According to r2SCAN0, As1 Ga1 (P42/mnm) has a calculated band gap of 2.19 eV. Experiment gives As1 Ga1 (zincblende, F-43m) a band gap of 1.4 eV.
At the r2SCAN+rVV10+SOC level, Cd1 Cu2 Pb1 S2 Se2 (C2) (keeping the Cu2CdGeS2Se2 lattice) shows a mean density of states in a window of roughly ±0.2 eV centred on E_F of 0.086 states/eV per atom.
At the MEAM (force field) level, Ni1 V1 (P21/m) ([010] axis strained uniaxially by -0.8%) (remark: without LO-TO splitting) shows a top zone-centre optical mode of 352 cm^-1.
According to r2SCAN, O3 Pd1 Sr1 (C2/m) (biaxially strained by +2% in the (010) plane, cell otherwise fixed) (remark: without LO-TO splitting) has a top zone-centre optical mode of 603 cm^-1.